Computed values

Q: What does PET-OMAD-S (machine-learned potential) give for SrZnOTe in #186?
A: The compression modulus is 51 GPa.

Q: What does HSE06 give for Cu2P in #225?
A: The compression modulus is 118 GPa.

Q: What does PBEsol give for Zr2AgAl in #123?
A: The compression modulus is 114 GPa.

Q: What does LDA give for TiTaMoAl in #216?
A: The compression modulus is 192 GPa.

Q: What does MACE-MPA-0 (machine-learned potential) give for TaVRu2 in #123?
A: The compression modulus is 224 GPa.

Task: estimate the PBEsol result for Pt5Zn in C2/m.
Answer: compression modulus 258 GPa

Task: estimate the HISS result for Ba2FeO3 in #71 (remark: doubtful: it relaxed to a cell whose proportions differ from the given one's by over 8%).
Answer: compression modulus 95 GPa

Q: What does MACE-MPA-0 (machine-learned potential) give for Sr2AgAs in #166?
A: The compression modulus is 27 GPa.

Task: estimate the HSE06 result for Mn2OsSi in F-43m (remark: not the ground state).
Answer: compression modulus 189 GPa

Q: What does PET-OMAD-S (machine-learned potential) give for InAlP2 in #25?
A: The compression modulus is 74 GPa.

Q: What does PBEsol give for Sr4Cd3AgIn4 in #6?
A: The compression modulus is 42 GPa.

Q: What does MACE-MPA-0 (machine-learned potential) give for Ti2AuC in #166?
A: The compression modulus is 140 GPa.

Task: estimate the PBEsol result for ScAl4N5 in #119.
Answer: compression modulus 187 GPa

Task: estimate the PBEsol result for TiSi3C4 in Amm2.
Answer: compression modulus 203 GPa

Q: What does MACE-MPA-0 (machine-learned potential) give for AgMg4Zn in Cmmm?
A: The compression modulus is 43 GPa.

Task: estimate the PET-OMat-S (machine-learned potential) result for Nb2VW in #225.
Answer: compression modulus 192 GPa

Q: What does SevenNet-0 (machine-learned potential) give for RbTcF6 in #225?
A: The compression modulus is 12 GPa.

Task: estimate the PET-MAD-S 1.6 (machine-learned potential) result for AgSnSb2 in Cmmm.
Answer: compression modulus 62 GPa

Task: estimate the MACE-MPA-0 (machine-learned potential) result for Hg4Zn4Se7S in #1.
Answer: compression modulus 48 GPa

Task: estimate the MACE-MPA-0 (machine-learned potential) result for ZrHfNi2Ge4 in #99.
Answer: compression modulus 120 GPa

Task: estimate the HSE06 result for MgY2Ag in #123.
Answer: compression modulus 52 GPa

Task: estimate the PBEsol result for Ag5Cu in #164.
Answer: compression modulus 124 GPa

Task: estimate the PBEsol result for TaNb3AsSb3 in #25.
Answer: compression modulus 149 GPa

Task: estimate the rVV10 result for Li2TeBr6 in #162.
Answer: compression modulus 18 GPa

Task: estimate the PBEsol result for Ba3S2Te in P-3m1.
Answer: compression modulus 41 GPa

Q: What does SevenNet-l3i5 (machine-learned potential) give for AgMn2TlTe4 in #121?
A: The compression modulus is 42 GPa.

Task: estimate the PBEsol result for KHCl2 in #140.
Answer: compression modulus 15 GPa

Task: estimate the PBEsol result for Cu2HgTiSe2Te2 in #42.
Answer: compression modulus 61 GPa

Task: estimate the PET-OMAD-S (machine-learned potential) result for LiTiRhSi in #216.
Answer: compression modulus 153 GPa

Task: estimate the SevenNet-0 (machine-learned potential) result for VAg2 in P6/mmm (remark: not the ground state).
Answer: compression modulus 123 GPa

Task: estimate the PBEsol result for CaSn2S3 in #139.
Answer: compression modulus 60 GPa

Task: estimate the PET-OMAD-S (machine-learned potential) result for Heusler HfRu2Sn in Fm-3m.
Answer: compression modulus 205 GPa